First-principles data

GGA-PBE gives a Ge dopant on a P site (site 4 of 4) in trigonal Ga3P2Sb in P3m1 (1 out of 12) a lattice parameter a of 4.032 angstrom, a length of lattice vector c of 20.29 angstrom, an average distance from the dopant site to its 4 nearest neighbors of 2.459 angstrom and a change in average atomic volume of 0.226 %.